Relaxed structures from a DFT study of the reaction O-H* + O-InMe(dmp)* → (O)2In(dmp)* + CH4 (later ligand exchange; following O-H* + InMe2(dmp) → O-InMe(dmp)* + CH4; the grafted In is bonded to one O and one OH of the surface; dmp = 3-dimethylaminopropyl) on hydroxylated bixbyite In2O3(111), with 3.4 bridging OH per nm²

They can include metastable forms and reference structures, such as a clean host or a free molecule. Learned potentials proposed many of the starting structures, and made any amorphous part.

A slab (C6H26In49NO78), relaxed in r2SCAN+rVV10 with the first 49 atoms held:
160
Lattice="14.3236 0 0 -7.1618 12.4046 0 0 0 27.5" pbc="T T F"
H 4.276 0.312 6.001
H 11.913 3.546 6
H 5.291 8.563 6
H 0.086 6.326 6.257
H -1.729 9.163 6.256
H 1.632 9.319 6.257
O 4.125 0.157 6.938
O 12.12 3.493 6.937
O 5.232 8.755 6.94
O -0.043 6.332 7.211
O 1.694 9.202 7.21
O -1.659 9.272 7.21
O 3.449 5.996 7.621
O -3.697 6.417 7.621
O 0.241 12.394 7.621
O 8.838 3.029 7.812
O 5.363 3.233 7.812
O 7.277 6.14 7.812
O 10.528 0.131 7.859
O 2.008 3.218 7.858
O 8.942 9.053 7.859
In -1.904 5.331 8.169
In 3.492 8.091 8.17
In -1.595 11.385 8.169
In 3.666 1.933 8.328
In 7.031 1.986 8.265
In 10.812 2.209 8.328
In 9.084 5.096 8.264
In 5.364 5.319 8.264
In 7 8.26 8.328
In -0.003 8.269 8.389
In 1.7 5.216 8.525
In -3.497 8.32 8.525
In 1.79 11.269 8.525
In 0.347 2.245 8.673
In -5.394 10.978 8.673
In 5.04 11.583 8.672
O 1.87 0.644 8.817
O 12.826 1.298 8.816
O 6.782 10.46 8.818
O -0.257 4.351 9.133
O 3.517 10.007 9.134
O -3.268 10.448 9.133
O 5.279 0.783 9.196
O 11.002 4.181 9.196
O 5.197 7.437 9.195
O -1.653 7.294 9.305
O 1.667 7.327 9.305
O -0.021 10.185 9.306
O 7.338 2.225 10.336
O 5.465 4.936 10.321
O 8.727 5.186 10.34
O 3.477 2.352 10.517
O 7.448 8.206 10.523
O 10.544 1.834 10.552
O 1.944 4.892 10.682
O -3.911 8.276 10.688
O 1.967 11.644 10.724
O 0.3 2.028 10.839
O -5.554 11.144 10.831
O 5.248 11.642 10.855
In 12.548 1.35 11.148
In 2.055 0.871 11.16
In 5.396 1.311 11.181
In 10.5 4.032 11.209
In 5.575 7.084 11.21
In 6.887 10.181 11.165
In 0.009 4.15 11.294
In -3.585 10.339 11.302
In 7.165 4.115 11.362
In 3.821 4.231 11.443
In -2.068 7.394 11.447
In 3.562 10.319 11.369
In 8.779 1.177 11.544
In 1.795 6.94 11.459
In 8.902 6.976 11.462
In 0.285 10.47 11.458
O -0.296 6.265 11.744
O 1.87 9.024 11.841
O -1.6 9.546 11.755
O -1.918 3.405 11.917
O 5.194 9.051 11.978
O -3.26 12.394 11.951
O 6.866 0.071 12.077
O 10.837 5.915 12.131
O 3.78 6.414 12.102
O 5.604 3.037 12.38
O 8.887 3.251 12.395
O 6.999 6.015 12.375
O 1.635 0.981 13.296
O 12.676 0.977 13.27
O 7.272 10.445 13.257
O 3.322 4.069 13.443
O 0.282 3.975 13.468
O 9.029 7.468 13.464
O -3.877 10.187 13.462
O 3.528 10.651 13.569
O 9.08 0.733 13.682
O 1.509 6.936 13.764
O -1.867 7.638 13.766
O 0.337 10.296 13.824
In -0.352 6.048 13.908
In -1.791 9.7 13.921
In -1.659 3.094 14.075
In 2.025 9.042 14.099
In -3.736 12.346 14.106
In 7.115 0.09 14.186
In 5.375 9.462 14.162
In 7.166 12.365 14.193
In 3.524 6.054 14.293
In 10.652 6.337 14.322
In 5.191 3.185 14.443
In 7.276 6.296 14.449
In 8.758 9.287 14.447
In 10.997 0.186 14.453
In 1.88 2.94 14.458
In 8.944 2.96 14.477
O 3.816 8.111 14.742
O -1.985 5.09 14.778
O -1.86 11.622 14.791
O 7.007 2.134 14.893
O 10.903 2.368 14.937
O 8.943 5.049 14.899
O 5.47 5.233 14.897
O 3.655 1.844 15.041
O 6.931 8.294 15.058
O 5.628 11.379 15.294
O 0.026 1.972 15.357
O -5.436 11.404 15.389
O 2.232 4.774 15.729
O -4.065 8.133 15.69
H -0.703 7.494 16.017
H -0.094 1.945 16.313
H 0.807 6.55 16.332
H 3.007 10.17 16.332
H -5.382 11.529 16.343
H -0.785 9.769 16.423
N 0.999 8.641 16.496
O 10.657 0.195 16.618
H 2.591 4.623 16.609
C 0.205 7.415 16.624
H -4.259 7.957 16.616
H 10.678 1.158 16.713
H 0.665 10.719 16.744
C 0.172 9.77 16.945
H 2.801 7.697 16.96
H 4.971 8.903 17.334
C 2.194 8.512 17.36
C 2.992 9.796 17.366
In 5.281 11.597 17.382
H -0.121 7.267 17.664
H 0.424 0.655 17.86
C 4.42 9.677 17.876
H 2.463 10.564 17.933
H -0.031 9.697 18.024
H 13.317 1.683 18.136
C 13.739 0.685 18.278
H 1.877 8.248 18.382
H 4.455 9.443 18.941
H 13.825 0.513 19.351

A slab (C6H26In49NO78), relaxed in r2SCAN+rVV10 with the first 49 atoms held:
160
Lattice="14.3236 0 0 -7.1618 12.4046 0 0 0 27.5" pbc="T T F"
H 4.276 0.312 6.001
H 11.913 3.546 6
H 5.291 8.563 6
H 0.086 6.326 6.257
H -1.729 9.163 6.256
H 1.632 9.319 6.257
O 4.125 0.157 6.938
O 12.12 3.493 6.937
O 5.232 8.755 6.94
O -0.043 6.332 7.211
O 1.694 9.202 7.21
O -1.659 9.272 7.21
O 3.449 5.996 7.621
O -3.697 6.417 7.621
O 0.241 12.394 7.621
O 8.838 3.029 7.812
O 5.363 3.233 7.812
O 7.277 6.14 7.812
O 10.528 0.131 7.859
O 2.008 3.218 7.858
O 8.942 9.053 7.859
In -1.904 5.331 8.169
In 3.492 8.091 8.17
In -1.595 11.385 8.169
In 3.666 1.933 8.328
In 7.031 1.986 8.265
In 10.812 2.209 8.328
In 9.084 5.096 8.264
In 5.364 5.319 8.264
In 7 8.26 8.328
In -0.003 8.269 8.389
In 1.7 5.216 8.525
In -3.497 8.32 8.525
In 1.79 11.269 8.525
In 0.347 2.245 8.673
In -5.394 10.978 8.673
In 5.04 11.583 8.672
O 1.87 0.644 8.817
O 12.826 1.298 8.816
O 6.782 10.46 8.818
O -0.257 4.351 9.133
O 3.517 10.007 9.134
O -3.268 10.448 9.133
O 5.279 0.783 9.196
O 11.002 4.181 9.196
O 5.197 7.437 9.195
O -1.653 7.294 9.305
O 1.667 7.327 9.305
O -0.021 10.185 9.306
O 7.325 2.226 10.339
O 5.449 4.94 10.328
O 8.723 5.188 10.338
O 10.545 1.833 10.548
O 3.472 2.349 10.525
O 7.451 8.205 10.522
O 1.94 4.887 10.685
O -3.901 8.277 10.693
O 1.956 11.652 10.705
O 0.296 2.03 10.839
O -5.55 11.139 10.834
O 5.264 11.647 10.845
In 2.045 0.87 11.175
In 5.389 1.307 11.188
In 12.548 1.35 11.157
In 10.499 4.034 11.209
In 5.564 7.081 11.213
In 6.895 10.18 11.17
In 0.001 4.148 11.305
In -3.578 10.336 11.311
In 3.579 10.334 11.317
In 7.158 4.118 11.363
In 0.268 10.483 11.437
In 8.772 1.184 11.531
In 3.812 4.228 11.461
In 1.78 6.93 11.451
In 8.905 6.978 11.461
In -2.06 7.39 11.459
O -0.292 6.26 11.772
O 1.862 9.033 11.773
O -1.59 9.539 11.785
O -1.926 3.398 11.928
O 5.197 9.049 11.964
O -3.269 12.392 11.952
O 6.853 0.051 12.09
O 10.839 5.918 12.132
O 3.758 6.429 12.121
O 5.595 3.039 12.386
O 8.884 3.266 12.39
O 6.994 6.017 12.37
O 1.614 0.971 13.312
O 12.674 0.965 13.281
O 7.259 10.456 13.274
O 0.273 3.967 13.476
O 3.311 4.081 13.462
O 9.028 7.466 13.464
O -3.872 10.182 13.472
O 3.554 10.674 13.471
O 9.067 0.75 13.629
O 1.487 7 13.801
O -1.863 7.625 13.793
In 2.107 9.096 13.939
O 0.369 10.262 13.903
In -0.34 6.044 13.956
In -1.779 9.683 13.964
In -1.671 3.077 14.093
In 5.38 9.479 14.15
In -3.736 12.342 14.107
In 7.141 0.074 14.211
In 3.494 6.07 14.323
In 10.654 6.336 14.329
In 7.136 12.361 14.253
In 10.964 0.18 14.437
In 7.276 6.284 14.442
In 8.757 9.288 14.443
In 1.871 2.931 14.466
In 8.949 2.951 14.471
In 5.189 3.191 14.453
O 3.796 8.15 14.74
O -1.992 5.075 14.783
O -1.849 11.618 14.78
O 7.01 2.133 14.896
O 8.944 5.042 14.893
O 5.456 5.247 14.896
O 3.654 1.842 15.035
O 10.895 2.323 14.961
O 6.919 8.283 15.04
O 5.56 11.353 15.335
O 0.014 1.96 15.388
O -5.443 11.413 15.389
O 2.167 4.798 15.684
O -4.097 8.128 15.687
H -0.158 1.946 16.338
H -5.394 11.554 16.34
O 2.995 12.135 16.371
H 2.299 4.789 16.636
H -4.193 8.009 16.636
H 9.923 0.585 16.752
H 3.35 9.116 16.899
H 7.476 8.778 17.152
H 5.468 7.986 17.285
In 4.853 11.291 17.386
H 12.435 1.567 17.581
H -5.802 10.086 17.742
C 3.908 9.387 17.796
C 7.85 9.28 18.047
H -0.391 0.711 18.062
C 12.844 0.735 18.162
C 4.901 8.297 18.169
H 4.387 7.398 18.53
H 8.441 8.563 18.644
H 3.187 9.554 18.603
N 6.747 9.833 18.822
H 12.614 0.907 19.214
C 5.849 8.758 19.27
H -6.407 11.385 19.605
H 6.443 7.918 19.666
C 7.261 10.587 19.957
H 5.255 9.153 20.1
H 6.434 11.04 20.505
H 7.833 9.95 20.65

A slab (C6H26In49NO78), relaxed in r2SCAN+rVV10 with the first 49 atoms held:
160
Lattice="14.3236 0 0 -7.1618 12.4046 0 0 0 27.5" pbc="T T F"
H 4.276 0.312 6.001
H 11.913 3.546 6
H 5.291 8.563 6
H 0.086 6.326 6.257
H -1.729 9.163 6.256
H 1.632 9.319 6.257
O 4.125 0.157 6.938
O 12.12 3.493 6.937
O 5.232 8.755 6.94
O -0.043 6.332 7.211
O 1.694 9.202 7.21
O -1.659 9.272 7.21
O 3.449 5.996 7.621
O -3.697 6.417 7.621
O 0.241 12.394 7.621
O 8.838 3.029 7.812
O 5.363 3.233 7.812
O 7.277 6.14 7.812
O 10.528 0.131 7.859
O 2.008 3.218 7.858
O 8.942 9.053 7.859
In -1.904 5.331 8.169
In 3.492 8.091 8.17
In -1.595 11.385 8.169
In 3.666 1.933 8.328
In 7.031 1.986 8.265
In 10.812 2.209 8.328
In 9.084 5.096 8.264
In 5.364 5.319 8.264
In 7 8.26 8.328
In -0.003 8.269 8.389
In 1.7 5.216 8.525
In -3.497 8.32 8.525
In 1.79 11.269 8.525
In 0.347 2.245 8.673
In -5.394 10.978 8.673
In 5.04 11.583 8.672
O 1.87 0.644 8.817
O 12.826 1.298 8.816
O 6.782 10.46 8.818
O -0.257 4.351 9.133
O 3.517 10.007 9.134
O -3.268 10.448 9.133
O 5.279 0.783 9.196
O 11.002 4.181 9.196
O 5.197 7.437 9.195
O -1.653 7.294 9.305
O 1.667 7.327 9.305
O -0.021 10.185 9.306
O 7.332 2.226 10.336
O 5.461 4.935 10.323
O 8.724 5.186 10.338
O 10.543 1.834 10.548
O 3.476 2.351 10.52
O 7.45 8.206 10.521
O 1.943 4.894 10.685
O -3.909 8.276 10.689
O 1.964 11.643 10.717
O 0.3 2.03 10.838
O -5.553 11.146 10.831
O 5.248 11.643 10.852
In 12.549 1.352 11.144
In 2.053 0.873 11.165
In 5.394 1.308 11.183
In 10.499 4.032 11.208
In 5.573 7.08 11.21
In 6.89 10.183 11.161
In 0.008 4.151 11.298
In -3.584 10.34 11.3
In 7.163 4.115 11.364
In 3.817 4.231 11.449
In -2.067 7.391 11.448
In 3.562 10.313 11.355
In 8.774 1.177 11.531
In 1.794 6.946 11.466
In 8.903 6.976 11.461
In 0.287 10.463 11.459
O -0.291 6.264 11.752
O 1.872 9.027 11.844
O -1.599 9.547 11.758
O -1.921 3.406 11.922
O 5.201 9.05 11.965
O -3.264 12.394 11.953
O 6.86 0.058 12.077
O 10.834 5.914 12.126
O 3.776 6.414 12.106
O 5.603 3.035 12.383
O 8.888 3.255 12.393
O 6.998 6.016 12.375
O 1.633 0.983 13.303
O 12.681 0.982 13.264
O 7.27 10.455 13.259
O 0.279 3.971 13.472
O 3.321 4.072 13.452
O 9.029 7.467 13.464
O -3.88 10.19 13.461
O 3.538 10.646 13.54
O 9.074 0.737 13.647
O 1.503 6.964 13.79
O -1.876 7.63 13.753
O 0.342 10.276 13.85
In -0.347 6.044 13.917
In -1.8 9.695 13.921
In -1.667 3.084 14.084
In 2.067 9.07 14.123
In 5.392 9.47 14.14
In -3.735 12.347 14.108
In 7.125 0.079 14.187
In 7.161 12.373 14.207
In 3.518 6.056 14.3
In 10.653 6.336 14.318
In 10.982 0.18 14.417
In 5.198 3.184 14.446
In 7.277 6.295 14.449
In 8.76 9.287 14.448
In 1.879 2.942 14.466
In 8.952 2.952 14.473
O 3.844 8.107 14.726
O -1.987 5.083 14.778
O -1.856 11.616 14.791
O 7.014 2.124 14.897
O 8.947 5.042 14.894
O 5.472 5.232 14.898
O 3.66 1.845 15.04
O 10.902 2.322 14.964
O 6.936 8.298 15.052
O 5.598 11.403 15.28
O 0.028 1.969 15.374
O -5.439 11.404 15.392
O 2.198 4.791 15.722
O -4.06 8.135 15.681
H -0.506 8.109 15.671
H -0.115 1.948 16.327
H 0.606 6.869 16.328
H -0.215 10.358 16.345
H -5.383 11.529 16.345
C 0.155 7.851 16.5
O 3.176 12.266 16.49
H 2.511 4.663 16.622
H -4.222 7.978 16.616
N 1.22 8.853 16.643
H 4.363 8.95 16.693
H 10.196 0.77 16.783
C 0.594 10.126 17.038
H 1.325 10.935 17.006
H 2.612 7.456 17.346
In 5.031 11.437 17.328
H -0.458 7.795 17.41
C 2.083 8.327 17.745
C 4.423 9.408 17.684
H 12.744 1.649 17.801
H 0.168 10.054 18.049
H -0.085 0.71 18.085
C 13.158 0.74 18.245
H 5.201 8.861 18.219
C 3.071 9.286 18.398
H 1.393 7.969 18.526
H 2.576 10.249 18.541
H 12.986 0.778 19.32
H 3.235 8.908 19.411

A slab (C6H26In49NO78), relaxed in r2SCAN+rVV10 with the first 49 atoms held:
160
Lattice="14.3236 0 0 -7.1618 12.4046 0 0 0 27.5" pbc="T T F"
H 4.276 0.312 6.001
H 11.913 3.546 6
H 5.291 8.563 6
H 0.086 6.326 6.257
H -1.729 9.163 6.256
H 1.632 9.319 6.257
O 4.125 0.157 6.938
O 12.12 3.493 6.937
O 5.232 8.755 6.94
O -0.043 6.332 7.211
O 1.694 9.202 7.21
O -1.659 9.272 7.21
O 3.449 5.996 7.622
O -3.696 6.416 7.621
O 0.241 12.394 7.621
O 8.838 3.029 7.812
O 5.363 3.233 7.812
O 7.277 6.14 7.812
O 10.528 0.13 7.859
O 2.008 3.218 7.858
O 8.942 9.052 7.859
In -1.904 5.331 8.169
In 3.492 8.091 8.17
In -1.595 11.385 8.169
In 3.666 1.933 8.328
In 7.031 1.986 8.265
In 10.812 2.209 8.328
In 9.084 5.096 8.264
In 5.364 5.319 8.264
In 7 8.26 8.328
In -0.003 8.269 8.389
In 1.7 5.216 8.525
In -3.497 8.32 8.525
In 1.79 11.269 8.525
In 0.347 2.245 8.673
In -5.394 10.978 8.673
In 5.04 11.583 8.672
O 1.87 0.644 8.817
O 12.826 1.298 8.816
O 6.782 10.46 8.818
O -0.257 4.351 9.133
O 3.517 10.007 9.134
O -3.268 10.448 9.133
O 5.279 0.783 9.196
O 11.002 4.181 9.196
O 5.198 7.437 9.195
O -1.653 7.294 9.305
O 1.667 7.327 9.305
O -0.021 10.185 9.306
O 7.325 2.226 10.34
O 5.448 4.94 10.329
O 8.723 5.188 10.338
O 10.543 1.834 10.547
O 3.473 2.349 10.527
O 7.452 8.206 10.522
O 1.941 4.889 10.684
O -3.901 8.277 10.694
O 1.955 11.652 10.704
O 0.3 2.032 10.838
O -5.55 11.139 10.834
O 5.264 11.647 10.842
In 12.549 1.353 11.148
In 2.046 0.869 11.177
In 5.387 1.308 11.188
In 10.497 4.035 11.209
In 5.565 7.083 11.215
In 6.895 10.18 11.174
In 0.001 4.149 11.304
In -3.58 10.336 11.314
In 3.58 10.329 11.313
In 7.159 4.118 11.366
In 0.267 10.481 11.435
In 8.772 1.183 11.531
In 3.812 4.229 11.462
In 1.779 6.93 11.452
In 8.903 6.978 11.463
In -2.062 7.39 11.459
O -0.292 6.263 11.77
O 1.857 9.032 11.772
O -1.591 9.539 11.788
O -1.927 3.405 11.923
O 5.199 9.047 11.969
O -3.268 12.391 11.958
O 6.852 0.05 12.087
O 10.837 5.919 12.132
O 3.757 6.432 12.124
O 5.599 3.037 12.39
O 8.886 3.262 12.393
O 6.993 6.016 12.374
O 1.618 0.967 13.317
O 12.679 0.981 13.263
O 7.26 10.461 13.274
O 0.274 3.971 13.471
O 3.313 4.083 13.463
O 9.028 7.467 13.464
O -3.873 10.181 13.478
O 3.548 10.669 13.454
O 9.065 0.747 13.635
O 1.485 7 13.803
O -1.864 7.623 13.797
In 2.105 9.101 13.939
O 0.365 10.262 13.908
In -0.343 6.042 13.954
In -1.782 9.682 13.966
In -1.673 3.073 14.088
In -3.741 12.338 14.115
In 7.133 0.074 14.204
In 5.381 9.49 14.163
In 7.132 12.365 14.25
In 3.494 6.076 14.324
In 10.65 6.335 14.329
In 10.973 0.172 14.417
In 7.272 6.294 14.448
In 1.872 2.933 14.464
In 8.953 2.948 14.475
In 5.19 3.192 14.455
In 8.751 9.286 14.453
O -1.997 5.068 14.779
O 3.786 8.161 14.758
O -1.85 11.616 14.793
O 7.012 2.127 14.91
O 8.941 5.039 14.894
O 5.454 5.249 14.898
O 3.656 1.842 15.036
O 10.896 2.3 14.973
O 6.92 8.292 15.04
O 5.533 11.399 15.305
O 0.018 1.972 15.377
O -5.452 11.396 15.405
O 2.168 4.8 15.687
O -4.096 8.121 15.694
H -0.158 1.959 16.327
O 2.977 11.951 16.32
H -5.4 11.507 16.36
H 2.324 4.773 16.635
H -4.241 7.972 16.633
H 9.755 0.32 16.748
H 4.367 8.742 16.962
H 12.411 1.628 17.445
In 4.812 11.354 17.414
H 5.895 8.862 17.801
C 4.864 9.221 17.811
H -0.415 0.815 17.999
C 12.818 0.838 18.084
H 1.297 11.512 18.266
H 2.207 9.456 18.409
H 12.577 1.079 19.119
C 4.146 8.875 19.111
H 9.107 0.476 19.192
H 3.894 7.808 19.15
C 1.773 11.802 19.203
C 2.843 9.648 19.279
N 3.047 11.104 19.342
H 4.793 9.054 19.976
H 1.089 11.573 20.034
H 2.293 9.309 20.173
H 10.937 0.178 20.628
C 3.691 11.496 20.591
H 4.695 11.077 20.653
H 3.115 11.159 21.467

A slab (C6H26In49NO78), relaxed in r2SCAN+rVV10 with the first 49 atoms held:
160
Lattice="14.3236 0 0 -7.1618 12.4046 0 0 0 27.5" pbc="T T F"
H 4.276 0.312 6.001
H 11.913 3.546 6
H 5.291 8.563 6
H 0.086 6.326 6.257
H -1.729 9.163 6.256
H 1.632 9.319 6.257
O 4.125 0.157 6.938
O 12.12 3.493 6.937
O 5.232 8.755 6.94
O -0.043 6.332 7.211
O 1.694 9.202 7.21
O -1.659 9.272 7.21
O 3.449 5.996 7.621
O -3.697 6.417 7.621
O 0.241 12.394 7.621
O 8.838 3.029 7.812
O 5.363 3.233 7.812
O 7.277 6.14 7.812
O 10.528 0.131 7.859
O 2.008 3.218 7.858
O 8.942 9.053 7.859
In -1.904 5.331 8.169
In 3.492 8.091 8.17
In -1.595 11.385 8.169
In 3.666 1.933 8.328
In 7.031 1.986 8.265
In 10.812 2.209 8.328
In 9.084 5.096 8.264
In 5.364 5.319 8.264
In 7 8.26 8.328
In -0.003 8.269 8.389
In 1.7 5.216 8.525
In -3.497 8.32 8.525
In 1.79 11.269 8.525
In 0.347 2.245 8.673
In -5.394 10.978 8.673
In 5.04 11.583 8.672
O 1.87 0.644 8.817
O 12.826 1.298 8.816
O 6.782 10.46 8.818
O -0.257 4.351 9.133
O 3.517 10.007 9.134
O -3.268 10.448 9.133
O 5.279 0.783 9.196
O 11.002 4.181 9.196
O 5.197 7.437 9.195
O -1.653 7.294 9.305
O 1.667 7.327 9.305
O -0.021 10.185 9.306
O 7.338 2.225 10.336
O 5.465 4.936 10.321
O 8.727 5.186 10.34
O 3.476 2.351 10.517
O 7.448 8.206 10.524
O 10.544 1.834 10.552
O 1.945 4.892 10.681
O -3.911 8.275 10.688
O 1.966 11.644 10.723
O 0.3 2.028 10.838
O -5.554 11.144 10.831
O 5.248 11.642 10.854
In 12.548 1.35 11.148
In 2.055 0.871 11.16
In 5.395 1.311 11.181
In 10.5 4.031 11.209
In 5.575 7.085 11.21
In 6.887 10.181 11.165
In 0.009 4.151 11.295
In -3.585 10.339 11.301
In 7.165 4.115 11.361
In 3.821 4.231 11.443
In -2.068 7.393 11.446
In 3.562 10.319 11.368
In 8.779 1.177 11.543
In 1.795 6.94 11.458
In 8.902 6.977 11.463
In 0.284 10.47 11.459
O -0.297 6.265 11.744
O 1.87 9.024 11.841
O -1.6 9.546 11.755
O -1.918 3.405 11.917
O -3.26 12.394 11.95
O 5.194 9.052 11.978
O 6.866 0.07 12.077
O 10.837 5.915 12.131
O 3.781 6.414 12.102
O 5.604 3.038 12.38
O 8.887 3.252 12.394
O 7 6.015 12.374
O 1.635 0.981 13.296
O 12.677 0.977 13.27
O 7.271 10.447 13.259
O 3.322 4.07 13.443
O 0.283 3.976 13.467
O 9.029 7.468 13.464
O -3.878 10.187 13.462
O 3.529 10.652 13.567
O 9.079 0.734 13.679
O 1.509 6.936 13.763
O -1.867 7.637 13.767
O 0.338 10.296 13.824
In -0.351 6.048 13.909
In -1.792 9.699 13.922
In -1.659 3.094 14.076
In 2.026 9.042 14.097
In -3.736 12.346 14.105
In 7.116 0.089 14.187
In 5.375 9.463 14.162
In 7.165 12.366 14.196
In 3.525 6.055 14.292
In 10.652 6.337 14.321
In 5.192 3.186 14.443
In 7.276 6.296 14.449
In 8.758 9.287 14.448
In 10.997 0.187 14.451
In 1.881 2.94 14.458
In 8.944 2.959 14.477
O 3.816 8.111 14.74
O -1.985 5.09 14.778
O -1.86 11.622 14.79
O 7.006 2.133 14.893
O 10.903 2.366 14.937
O 8.944 5.048 14.898
O 5.471 5.233 14.896
O 3.656 1.844 15.04
O 6.93 8.294 15.057
O 5.626 11.381 15.297
O 0.027 1.973 15.357
O -5.436 11.404 15.39
O 2.232 4.773 15.728
O -4.065 8.133 15.689
H -0.704 7.494 16.02
H -0.092 1.948 16.313
H 0.806 6.547 16.332
H 3.002 10.169 16.342
H -5.382 11.53 16.343
H -0.78 9.769 16.426
N 1 8.637 16.5
O 10.643 0.189 16.615
H 2.587 4.624 16.61
C 0.204 7.412 16.626
H -4.255 7.961 16.617
H 10.663 1.151 16.715
H 0.671 10.716 16.749
C 0.176 9.767 16.949
H 2.804 7.693 16.958
H 4.974 8.902 17.337
C 2.196 8.505 17.362
C 2.992 9.79 17.374
In 5.271 11.6 17.383
H -0.121 7.262 17.666
H 0.399 0.678 17.872
C 4.421 9.674 17.88
H 2.462 10.553 17.946
H -0.029 9.695 18.027
H 13.281 1.702 18.109
C 13.707 0.709 18.274
H 1.88 8.235 18.383
H 4.46 9.44 18.945
H 13.779 0.557 19.351

A slab (C5H22In49NO78), relaxed in r2SCAN+rVV10 with the first 49 atoms held:
155
Lattice="14.3236 0 0 -7.1618 12.4046 0 0 0 27.5" pbc="T T F"
H 4.276 0.312 6.001
H 11.913 3.546 6
H 5.291 8.563 6
H 0.086 6.326 6.257
H -1.729 9.163 6.256
H 1.632 9.319 6.257
O 4.125 0.157 6.938
O 12.12 3.493 6.937
O 5.232 8.755 6.94
O -0.043 6.332 7.211
O 1.694 9.202 7.21
O -1.659 9.272 7.21
O 3.449 5.996 7.621
O -3.697 6.417 7.621
O 0.241 12.394 7.621
O 8.838 3.029 7.812
O 5.363 3.233 7.812
O 7.277 6.14 7.812
O 10.528 0.131 7.859
O 2.008 3.218 7.858
O 8.942 9.053 7.859
In -1.904 5.331 8.169
In 3.492 8.091 8.17
In -1.595 11.385 8.169
In 3.666 1.933 8.328
In 7.031 1.986 8.265
In 10.812 2.209 8.328
In 9.084 5.096 8.264
In 5.364 5.319 8.264
In 7 8.26 8.328
In -0.003 8.269 8.389
In 1.7 5.216 8.525
In -3.497 8.32 8.525
In 1.79 11.269 8.525
In 0.347 2.245 8.673
In -5.394 10.978 8.673
In 5.04 11.583 8.672
O 1.87 0.644 8.817
O 12.826 1.298 8.816
O 6.782 10.46 8.818
O -0.257 4.351 9.133
O 3.517 10.007 9.134
O -3.268 10.448 9.133
O 5.279 0.783 9.196
O 11.002 4.181 9.196
O 5.197 7.437 9.195
O -1.653 7.294 9.305
O 1.667 7.327 9.305
O -0.021 10.185 9.306
O 7.32 2.223 10.343
O 5.433 4.943 10.333
O 8.721 5.188 10.342
O 10.523 1.842 10.541
O 3.483 2.358 10.516
O 7.446 8.2 10.521
O 1.942 4.889 10.686
O -3.901 8.271 10.694
O 1.964 11.651 10.722
O 0.304 2.031 10.832
O -5.548 11.14 10.831
O 5.26 11.641 10.831
In 2.067 0.873 11.144
In 12.535 1.368 11.109
In 5.394 1.313 11.186
In 10.497 4.034 11.214
In 5.553 7.085 11.221
In 6.889 10.17 11.16
In 0.009 4.148 11.305
In -3.575 10.333 11.31
In 3.589 10.336 11.333
In 7.144 4.123 11.358
In 0.274 10.479 11.441
In 3.802 4.225 11.489
In 1.781 6.931 11.453
In 8.899 6.979 11.47
In -2.062 7.384 11.461
In 8.771 1.18 11.552
O -0.287 6.263 11.778
O 1.873 9.035 11.788
O -1.58 9.536 11.784
O -1.914 3.419 11.91
O -3.251 12.387 11.948
O 5.187 9.05 11.987
O 6.867 0.058 12.093
O 10.83 5.916 12.142
O 3.751 6.423 12.139
O 5.58 3.045 12.393
O 8.864 3.252 12.381
O 6.987 6.019 12.377
O 12.608 0.962 13.177
O 7.265 10.446 13.245
O 1.663 1.002 13.264
O 0.284 3.973 13.486
O 3.272 4.063 13.493
O 9.022 7.471 13.472
O -3.861 10.174 13.461
O 3.564 10.681 13.526
O 9.06 0.723 13.701
O 1.486 6.995 13.815
O -1.866 7.619 13.786
O 0.372 10.257 13.922
In -0.345 6.043 13.963
In 2.112 9.085 13.953
In -1.78 9.676 13.963
In 14.321 0.002 14.075
In -1.622 3.052 14.083
In -3.737 12.337 14.11
In 7.108 0.083 14.21
In 5.39 9.521 14.208
In 3.477 6.068 14.341
In 10.65 6.333 14.333
In 10.995 0.203 14.428
In 1.811 2.894 14.523
In 8.897 2.986 14.458
In 5.141 3.195 14.459
In 7.253 6.315 14.451
In 8.762 9.299 14.455
O -1.985 5.072 14.811
O 3.796 8.161 14.773
O -1.856 11.611 14.79
O 6.974 2.143 14.886
O 10.863 2.421 14.861
O 8.918 5.063 14.913
O 5.437 5.253 14.895
O 3.623 1.83 15.07
O 6.925 8.315 15.052
O -5.424 11.402 15.35
O 5.639 11.509 15.289
O -0.182 1.812 15.375
O 2.123 4.78 15.717
O -4.072 8.132 15.685
H -5.414 11.554 16.301
O 10.908 0.455 16.635
H 10.579 1.365 16.595
H -4.205 8.003 16.629
H 2.292 4.759 16.663
In 13.045 0.632 16.865
H -0.877 4.154 16.852
H 11.187 3.665 17.085
H 0.37 3.23 17.697
C -0.606 3.699 17.805
C 11.377 3.327 18.106
N 12.703 2.702 18.173
H 10.616 2.603 18.397
H -6.507 11.936 18.52
H -0.551 4.487 18.571
C 14.02 0.018 18.705
H 11.315 4.188 18.786
H 6.202 11.682 19.167
H 0.742 1.815 19.309
C 12.95 2.169 19.527
C -0.153 1.253 19.591
H 12.061 1.598 19.813
H -1.272 3.004 20.236
H -0.012 0.974 20.641
